rev-vdW-DF2 gives the dissociation of adsorbed CH3C(CH3)OH into adsorbed CH3C(CH3)O and H on Cu(111) an O-H separation at the saddle point for the dissociating bond of 1.26 Å, a rigid-slab imaginary frequency at the first-order saddle point, given as a positive number of 1137 cm⁻¹, a net Bader charge of the adsorbate at the transition state of 0.20 e and a ZPE correction to the forward barrier of -0.23 eV.
rev-vdW-DF2 predicts that the reaction HCOOH* + I* → HCOO* + HI* on the Mo(321) surface has an O-H separation at the saddle point for the dissociating bond of 1.73 Å, a TS H···I distance (bond formation) of 1.70 Å, a rigid-slab imaginary frequency at the first-order saddle point, given as a positive number of 34 cm⁻¹, a net Bader charge of the adsorbate at the transition state of -0.68 e and a ZPE correction to the forward barrier of -0.12 eV.
rev-vdW-DF2 predicts that the reaction HCOOH* + O* → HCOO* + OH* on the Ru(10-11) surface has an O-H separation at the saddle point for the dissociating bond of 1.18 Å, a TS H···O distance (bond formation) of 1.25 Å, a rigid-slab imaginary frequency at the first-order saddle point, given as a positive number of 612 cm⁻¹, a net Bader charge of the adsorbate at the transition state of -1.00 e and a ZPE correction to the forward barrier of -0.10 eV.
rev-vdW-DF2 gives the decomposition of adsorbed H2O to adsorbed OH and adsorbed H on the silicon-terminated (10-11) face of hexagonal MoSi2 an O-H separation at the saddle point for the dissociating bond of 1.33 Å, a rigid-slab imaginary frequency at the first-order saddle point, given as a positive number of 1269 cm⁻¹, a net Bader charge of the adsorbate at the transition state of -0.52 e and a ZPE correction to the forward barrier of -0.16 eV.
rev-vdW-DF2 predicts that the reaction Hhfac* → hfac* + H* on Ir(111) (Hhfac: hexafluoroacetylacetone (enol), hfac: hexafluoroacetylacetonate) has an O-H separation at the saddle point for the dissociating bond of 1.40 Å, a rigid-slab imaginary frequency at the first-order saddle point, given as a positive number of 1076 cm⁻¹, a net Bader charge of the adsorbate at the transition state of -0.68 e and a ZPE correction to the forward barrier of -0.17 eV.
rev-vdW-DF2 gives decomposition of surface-bound OH to H* and O* on Si-terminated C54 TiSi2 (111) an O-H separation at the saddle point for the dissociating bond of 1.31 Å, a rigid-slab imaginary frequency at the first-order saddle point, given as a positive number of 1404 cm⁻¹, a net Bader charge of the adsorbate at the transition state of -1.25 e and a ZPE correction to the forward barrier of -0.16 eV.
rev-vdW-DF2 predicts that *COH → *CO + *H on the Co/Si-terminated CoSi(100) facet (remark: the saddle has no imaginary mode on a rigid slab; the saddle is mainly another motion than the bond's breaking) has an O-H separation at the saddle point for the dissociating bond of 1.07 Å, a net Bader charge of the adsorbate at the transition state of -0.19 e and a ZPE correction to the forward barrier of -0.11 eV.
rev-vdW-DF2 gives the reaction OH* → H* + O* on Rh(111) precovered with 7.9 O per nm² (1.01 nm² cell) (remark: the layer rearranges into a higher form than its reference, and a lower one may exist; the search may have missed a lower arrangement of the layer) an O-H separation at the saddle point for the dissociating bond of 1.40 Å, a rigid-slab imaginary frequency at the first-order saddle point, given as a positive number of 1289 cm⁻¹, a net Bader charge of the adsorbate at the transition state of -0.51 e and a ZPE correction to the forward barrier of -0.20 eV.
rev-vdW-DF2 predicts that the dissociation of adsorbed CH3OH into adsorbed CH3O and H on Pt(111) has an O-H separation at the saddle point for the dissociating bond of 1.64 Å, a rigid-slab imaginary frequency at the first-order saddle point, given as a positive number of 409 cm⁻¹, a net Bader charge of the adsorbate at the transition state of -0.13 e and a ZPE correction to the forward barrier of -0.18 eV.
rev-vdW-DF2 gives amidine formation on Ni(111) via Me-amd(ad) + H2O(ad) → HMe-amd(ad) + OH(ad) (HMe-amd: N,N'-dimethylacetamidine, Me-amd: N,N'-dimethylacetamidinate) an O-H separation at the saddle point for the dissociating bond of 1.24 Å, a TS N···H distance (bond formation) of 1.28 Å, a rigid-slab imaginary frequency at the first-order saddle point, given as a positive number of 960 cm⁻¹, a net Bader charge of the adsorbate at the transition state of -0.70 e and a ZPE correction to the forward barrier of -0.11 eV.